Simulation summary

formula; system; method; remark; lower principal in-plane strain from the bulk's lattice (positive if tensile) [%]; higher principal in-plane strain from the bulk's lattice (positive if tensile) [%]; energy gained by relaxing the in-plane lattice [meV per cation]
freestanding (111)-oriented monoclinic Hf0.5Zr0.5O2 (P21/c) thin film with a thickness of 3 cation layers; lateral cell dimensions optimized, areas counted as cut, Hf and Zr on alternating atomic planes, nothing adsorbed; r2SCAN+rVV10; not checked against measurements; -3.91; -0.37; 53.3